DFT results

Q: What does r²SCAN ΔSCF on r²SCAN+rVV10 geometries give for a surface O atom (bonded to Hf, and to W of the adsorbate; 1.1 Å above the adsorbate-free surface's top heavy atom) beside intact adsorbed WF6 on clean monoclinic HfO$_2$(001) slab (surface coverage 0.95 nm⁻²) (remark: its lab check passed, but had no case like this; the surface is metastable, as it has a lower form; at best metastable, as a reacted form is lower; a bond of the surface opens)?
A: The ΔBE_initial(O 1s) vs. substrate peak is 1.83 eV.

Q: What does r²SCAN ΔSCF on r²SCAN+rVV10 geometries give for a surface O atom (bonded to 3 La, and to Si of the adsorbate; 0.1 Å below the adsorbate-free surface's top heavy atom) beside reacted SiH2I2 (split into H2ISi (on O) and I (on La)) on La$_2$O$_3$(0001) (hexagonal, hydroxylated, 10.0 OH/nm²) (surface coverage 0.83 nm⁻²) (remark: its lab check passed, but had no case like this; one of several forms of this termination; the surface is metastable, as it has a lower form; the substrate's O line converged slowly; other products may be lower)?
A: The ΔBE_initial(O 1s) vs. substrate peak is 0.93 eV.

Task: estimate the r²SCAN ΔSCF on r²SCAN+rVV10 geometries result for an O atom (in C4H12NO3Si; bonded to H and O; donating an H bond to O) of the adsorbed product of the step O-SiH2(NEt2)* + O3 → O-SiH(NEt2)(OOOH)* (earlier: SiH2(NEt2)2 binds at O-H and loses NEt2 as HNEt2) on α-cristobalite SiO2(101) with 4.9 single silanols per nm² (coverage 0.61 per nm²) (remark: not checked against measurements; the product may have lower forms).
Answer: initial-state contribution to the O 1s core-level shift relative to O bonded to O in gas-phase O$_3$ -0.64 eV